DFT results

When MnFeCo3Ni3 (P-4m2) (-3% (001) biaxial strain, out-of-plane dimension fixed) is calculated with DFT (PBEsol), the density of states within about 0.2 eV of the Fermi level is 1.222 states/eV per atom, the spin polarisation near the Fermi level is 10.49 %, the largest spin moment on one atom is 2.443 μB, the energy relative to the unstrained cell is 28.79 meV/atom and the mean in-plane stress, positive in tension is -15.57 GPa. When MoPAs (Cm) (ε_[100] = +2.4%, uniaxial) is calculated with DFT (PBEsol), the density of states within about 0.2 eV of the Fermi level is 0.309 states/eV per atom, the energy relative to the unstrained cell is 8.776 meV/atom and the uniaxial stress, positive in tension is 7.397 GPa. When Co3Pt3Al2 (Fmmm) is calculated with PW91, the density of states within about 0.2 eV of the Fermi level is 1.074 states/eV per atom, the spin polarisation near the Fermi level is -70.84 % and the largest spin moment on one atom is 1.544 μB. When LaTaP2Br2 (R-3m) is calculated with DFT (PBE), the density of states within about 0.2 eV of the Fermi level is 0.291 states/eV per atom. When FeNi2Ge (P4/mmm) ((001) biaxial strain, ε = +1%) is calculated with DFT (r2SCAN) (remark: not the ground state), the density of states within about 0.2 eV of the Fermi level is 0.629 states/eV per atom, the mean Fermi velocity is 3.956 10⁵ m/s, the spin polarisation near the Fermi level is -22.92 % and the largest spin moment on one atom is 2.814 μB. When hexagonal close-packed elemental silver ((10-10) biaxial strain, ε = +1.2%) is calculated with optB88-vdW, the density of states within about 0.2 eV of the Fermi level is 0.280 states/eV per atom, the mean Fermi velocity is 13.78 10⁵ m/s and the mean in-plane stress, positive in tension is 1.688 GPa. We ran rSCAN on TaNb4P5 (C2/m) and found that its density of states within about 0.2 eV of the Fermi level is 0.608 states/eV per atom. When PtTe (R-3m) (+1.5% biaxial strain in the (0001) plane, other dimensions held) is calculated with vdW-DF-cx, the density of states within about 0.2 eV of the Fermi level is 0.521 states/eV per atom, the mean Fermi velocity is 7.170 10⁵ m/s, the energy relative to the unstrained cell is 7.215 meV/atom and the mean in-plane stress, positive in tension is 2.960 GPa.